Simulation summary

When a Si dangling bond (backed by three C) with added SH near the interface of SiO2 on the polar faces of 4H-SiC (model 3) (0.7 Å into the 4H-SiC from interface 1, the Si face, (0001), of 4H-SiC against SiO2) is calculated with HSE (remark: one site in one model; the passivant also bonds to other atoms; its rebonding leaves an atom further out short of a bond; its depth differs with its charge), the net spin moment (charge state +2) is 0.00 μB.